Calculated properties

r2SCAN gives PuLuO4 [R-3m] a net magnetic moment of 0.5 μB per atom.
r2SCANh gives Sn2Ga11In12P23 [Pmm2] a net magnetic moment of 0.0 μB per atom.
r2SCAN predicts that ZnNi2Si [P4/mmm] has a net magnetic moment of 0.0 μB per atom.
r2SCAN gives Y2O6S [C2/c] a net magnetic moment of 0.0 μB per atom.
r2SCAN gives Na2Si3O7 [Cmc21] a net magnetic moment of 0.0 μB per atom.
HSE06 gives Cs(H2S)(SeH) [Cm] a net magnetic moment of 0.0 μB per atom.
r2SCAN predicts that NiGe2 [P4/mbm] has a net magnetic moment of 0.0 μB per atom.
HSEsol predicts that YLiH4 [Pban] has a net magnetic moment of 0.0 μB per atom.